First-principles data

formula & system & method & remark & result \\
\hline
pristine Cu(100) & Cl atom (in Cl5Si2; bonded to Si, and to Cu of the surface; Cl-Si 2.09 Å, Cl-surface Cu 2.60 Å) of reacted Si2Cl6 (split into Cl5Si2 (on Cu) and Cl (on Cu)), surface coverage 0.99 nm⁻² & r²SCAN ΔSCF on r²SCAN+rVV10 geometries & not checked against measurements; other products may be lower & Cl 2p3/2 BE shift (after adding the work function of the surface without adsorbates, reference: Cl attached to Si in Si$_2$Cl$_6$ vapor) -1.94 eV; Cl 2p3/2 BE shift, initial-state part (adsorbate-free surface WF added, reference: Cl bonded to Si in gas-phase Si$_2$Cl$_6$) 0.32 eV; Cl 2p3/2 BE shift due to final-state effects, referenced to Cl bound to Si in Si$_2$Cl$_6$ vapor (WF of the adsorbate-free surface added to the BE) -2.26 eV \\
hydroxyl-covered anatase TiO$_2$(001) with a terminal OH density of 4.7 × 10¹⁴ cm⁻² & Cl atom (bonded to Si; accepting an H bond from O) of intact adsorbed SiH2Cl2, surface coverage 0.78 nm⁻² & HSE06 ΔSCF on r²SCAN+rVV10 geometries & not checked against measurements; the real surface's full reconstruction is left out; partly dissociated, with a bond stretched by over 18% & Cl 2p3/2 binding energy shift relative to Cl bonded to Si in gas-phase SiH$_2$Cl$_2$ -1.02 eV \\
amorphous HfO2 with 6.7 OH per nm² & Cl atom (bonded to Si; one of 3 alike) of intact adsorbed Si2Cl6, coverage 0.84 per nm² & r²SCAN ΔSCF on r²SCAN+rVV10 geometries & not checked against measurements; one small patch, and a learned potential made the glass; at best metastable, as a reacted form is lower & Cl 2p3/2 binding energy shift relative to Cl bonded to Si in gas-phase Si$_2$Cl$_6$ -2.59 eV; initial-state contribution to the Cl 2p3/2 core-level shift relative to Cl bonded to Si in gas-phase Si$_2$Cl$_6$ -1.77 eV; final-state component ΔE$_{final}$ of the Cl 2p3/2 shift from Cl bonded to Si in Si$_2$Cl$_6$ gas -0.82 eV \\
bare C54-TiSi2(001) & Cl atom (in CH3AlCl2; bonded to Al, and to Ti of the surface; one of 2 alike) of reacted AlMeCl2 (inserted into a surface bond), coverage 0.64 per nm² & r²SCAN ΔSCF on r²SCAN+rVV10 geometries & not checked against measurements; the thin slab distorts; the surface is metastable, as it has a lower form; other products may be lower & core-level Cl 2p3/2 binding-energy shift (relative to Cl bonded to Al in gaseous AlMeCl2, after adding the adsorbate-free surface's work function) -2.94 eV; initial-state part of the Cl 2p3/2 shift (relative to Cl bonded to Al in gaseous AlMeCl2, after adding the adsorbate-free surface's work function) -0.17 eV; final-state (screening) part of the Cl 2p3/2 shift (relative to Cl bonded to Al in gaseous AlMeCl2, after adding the adsorbate-free surface's work function) -2.77 eV \\
hydroxylated wurtzite ZnO(10-10) bearing terminal OH, bridging OH and H$_2$O at 3.0, 3.0 and 3.0 per nm² respectively & Cl atom (in Cl3Ti; bonded to Ti; one of 3 alike) of the adsorbed product of the step O-H* + TiCl4 → O-TiCl3* + HCl, surface coverage 0.75 nm⁻² & r²SCAN ΔSCF on r²SCAN+rVV10 geometries & not checked against measurements; the product may have lower forms & Cl 2p3/2 binding energy shift relative to Cl bonded to Ti in gas-phase TiCl$_4$ -3.50 eV; initial-state contribution to the Cl 2p3/2 core-level shift relative to Cl bonded to Ti in gas-phase TiCl$_4$ -2.51 eV; final-state component ΔE$_{final}$ of the Cl 2p3/2 shift from Cl bonded to Ti in TiCl$_4$ gas -0.99 eV \\
clean AlN(10-10) surface & Cl atom (in Cl4Si2; bonded to Si; one of 2 alike) of reacted Si2Cl6 (split into Cl4Si2 (on Al and N) and 2 × Cl (on Al)), surface coverage 1.08 nm⁻² & PBEsol ΔSCF on r²SCAN+rVV10 geometries & not checked against measurements; other products may be lower & Cl 2p3/2 binding energy shift relative to Cl bonded to Si in gas-phase Si$_2$Cl$_6$ -1.41 eV \\
p(2×2)-O/Ir(111) (0.25 ML, fcc hollow) & Cl atom (bonded to Si; one of 2 alike) of intact adsorbed SiMeCl3, surface coverage 0.98 nm⁻² & RPBE ΔSCF on r²SCAN+rVV10 geometries & not checked against measurements; at best metastable, as a reacted form is lower; the hole is probably overscreened in this small cell; a charge-transfer final state, so the main line may lie higher & core-level Cl 2p3/2 binding-energy shift (relative to Cl bonded to Si in gaseous SiMeCl3, after adding the adsorbate-free surface's work function) -0.64 eV \\
bare 4H-SiC(11-20) & Cl atom (in BCl2; bonded to B) of reacted BCl3 (split into BCl2 (on C and Si) and Cl (on Si)), coverage 0.93 per nm² & r²SCAN ΔSCF on r²SCAN+rVV10 geometries & not checked against measurements; other products may be lower; less sure, as electrons probably drifted into a level that the hole pulls down & Cl 2p3/2 binding energy shift relative to Cl bonded to B in gas-phase BCl$_3$ -1.23 eV; final-state component ΔE$_{final}$ of the Cl 2p3/2 shift from Cl bonded to B in BCl$_3$ gas -2.06 eV \\
a-Si$_2$N$_2$O with 1.7 NH$_2$/nm², 3.4 OH/nm² and 3.4 NH/nm² & Cl atom (bonded to Hf; one of 4 alike) of intact adsorbed HfCl4, surface coverage 0.85 nm⁻² & r²SCAN ΔSCF on r²SCAN+rVV10 geometries & not checked against measurements; one small patch, and a learned potential made the glass; the surface is metastable, as it has a lower form & Cl 2p3/2 binding energy shift relative to Cl bonded to Hf in gas-phase HfCl$_4$ -2.50 eV; initial-state contribution to the Cl 2p3/2 core-level shift relative to Cl bonded to Hf in gas-phase HfCl$_4$ -1.62 eV; final-state component ΔE$_{final}$ of the Cl 2p3/2 shift from Cl bonded to Hf in HfCl$_4$ gas -0.88 eV \\
bare zinc-blende ZnS(110) & Cl atom (bonded to Hf; one of 2 alike) of intact adsorbed HfCl4, surface coverage 0.82 nm⁻² & PBEsol ΔSCF on r²SCAN+rVV10 geometries & not checked against measurements & Cl 2p3/2 binding energy shift relative to Cl bonded to Hf in gas-phase HfCl$_4$ -1.95 eV \\
clean MgO(100) surface & Cl atom (in Cl3Ti; bonded to Ti, and to Mg of the surface) of the adsorbed product of the step TiCl4 → TiCl3* + Cl*, surface coverage 0.71 nm⁻² & PBEsol ΔSCF on r²SCAN+rVV10 geometries & not checked against measurements; the product may have lower forms & Cl 2p3/2 binding energy shift relative to Cl bonded to Ti in gas-phase TiCl$_4$ -3.46 eV \\
fluorine-terminated silicon (111) with one fluorine atom on each outermost silicon atom & Cl atom (in C2H6AlCl; bonded to Al, and to Si of the surface) of reacted AlMe2Cl (turned into C2H6AlClF (with F from the slab, on Si)), surface coverage 0.87 nm⁻² & HSE06 ΔSCF on r²SCAN+rVV10 geometries & not checked against measurements; an idealized termination; other products may be lower & Cl 2p3/2 core-electron binding-energy shift relative to molecular dimethylaluminium chloride in the gas phase, Cl bound to Al 0.73 eV \\
β-Si$_3$N$_4$(0001) with 6.0 F and 6.0 NH per nm² & Cl atom (bonded to Ta; Cl-Ta 2.30 Å; one of 4 alike) of intact adsorbed TaCl5, surface coverage 0.67 nm⁻² & r²SCAN ΔSCF on r²SCAN+rVV10 geometries & not checked against measurements & Cl 2p3/2 binding energy shift with respect to the mean Cl bonded to Ta in the free TaCl$_5$ molecule (5 atoms) -1.39 eV; Cl 2p3/2 initial-state CLS relative to the Cl bonded to Ta in the free TaCl$_5$ molecule, mean of 5 such atoms -0.50 eV; screening-induced part of the Cl 2p3/2 core-level shift relative to the average of 5 Cl atoms bonded to Ta in free TaCl$_5$ molecules -0.89 eV \\
hydroxylated α-Al$_2$O$_3$(0001) (15.3 bridging OH/nm²) & Cl atom (in Cl2Si; bonded to Si; accepting an H bond from O; Cl-Si 2.19 Å) of the adsorbed product of the step O-H* + O-SiCl3* → (O)2SiCl2* + HCl (earlier: SiCl4 binds at O-H and loses Cl as HCl), surface coverage 0.73 nm⁻² & r²SCAN ΔSCF on r²SCAN+rVV10 geometries & not checked against measurements; the product may have lower forms & Cl 2p3/2 binding energy shift relative to Cl bonded to Si in gas-phase SiCl$_4$ -3.32 eV; initial-state contribution to the Cl 2p3/2 core-level shift relative to Cl bonded to Si in gas-phase SiCl$_4$ -2.18 eV; final-state component ΔE$_{final}$ of the Cl 2p3/2 shift from Cl bonded to Si in SiCl$_4$ gas -1.14 eV \\
surface of dried amorphous SiO$_2$, with exposed Si atoms under strain and 1.4 free OH per square nanometre & Cl atom (in Cl5Ta; bonded to Ta; Cl-Ta 2.32 Å; one of 3 alike) of reacted TaCl5 (inserted into a surface Si-O bond), surface coverage 0.69 nm⁻² & HSE06 ΔSCF on r²SCAN+rVV10 geometries & not checked against measurements; one small patch, and a learned potential made the glass; the surface is metastable, as it has a lower form; other products may be lower & Cl 2p3/2 binding energy shift with respect to the mean Cl bonded to Ta in the free TaCl$_5$ molecule (5 atoms) -1.51 eV \\